Simulation summary

PBEsol run on LaHfRh2 (P4/mmm), neutral Hf vacancy, 32-atom cell finished: density of states N(E) averaged over approximately E_F ± 0.4 eV = 0.737 states/eV per atom
HSE06 run on NbTaSc2O8 (C2, #5), neutral point defect v_Sc (site 1 of 2), 24-atom cell finished: calculated maximum bandgap in the neighbourhood of the Fermi energy = 2.203 eV, calculated HOMO-LUMO gap = 1.454 eV, total spin moment m_s of the cell = 3 Bohr magnetons, max. atomic spin moment m_s = 0.717 Bohr magnetons
r2SCAN run on delta-Ni2Al3 (P-3m1, #164), point defect Zn_Ni, 1 in 12 finished: unit-cell parameter a = 4.020 angstrom, c = 4.884 angstrom, ⟨d⟩ from the doped site to its 11 NNs = 2.599 angstrom, per-atom volume change ΔV/V_0 = 1.358 %
r2SCAN run on Al4CuAg2Ir (P3m1, #156), point defect Au_Ir, 1 in 4 finished: density of states N(E) averaged over approximately E_F ± 0.4 eV = 0.203 states/eV per atom
PET-MAD-S 1.6 (machine-learned potential) run on Pd3PtLa4 (Pmm2, #25) finished: formation energy per atom = -0.97 eV atom⁻¹
HSE06 run on Ag2CaGeS4 (I222, #23) finished: CBM effective mass = 0.26 m_0
r²SCAN+rVV10 run on Zn2Hg2CdSe5 (Imm2, #44), (100) facet, 8.3 Å film finished: specific surface energy = 0.40 J/m^2
HSE06 run on Ba2La2SiGe3 (Cm) finished: formation energy per atom = -0.75 eV atom⁻¹
optB88-vdW run on YCuAl (P-62m) finished: density of states N(E) averaged over approximately E_F ± 0.4 eV = 0.549 states/eV per atom
PBEsol run on Ru3NbTi2 (P4/mmm, #123) (remark: without LO-TO splitting) finished: highest optical phonon frequency at Γ = 325 cm-1
rev-vdW-DF2 run on In3Au6Sb2 (P21/c, #14), (001) facet, 9.8 Å film (remark: doubtful: it includes the strain energy of another functional's geometry) finished: specific surface energy = 0.48 J/m^2
PBEsol run on Ni2MgAs (Cmcm, #63), (010) facet, 9.6 Å film finished: specific surface energy = 1.22 J/m^2
r2SCAN run on AlInBP3 (Pmn21, #31), (100) facet, 11.1 Å film finished: valence band maximum below the vacuum level = 5.46 eV
LDA run on Ca3Ag2Zn (P4/mmm), (101) surface, 13.8 Å film finished: vacuum work function = 2.55 eV
OFR2 run on NbMo5Pt2 (P-4m2), neutral Nb vacancy, 32-atom cell, from the pure elements (remark: doubtful: it includes the strain energy of another functional's geometry) finished: formation energy E_f = 2.96 eV
HSE06 run on Pd3PtCa2Si4 (C222, #21), point defect Bi_Si (site 3 of 3), 1 in 12 finished: ΔE_sub = 0.78 eV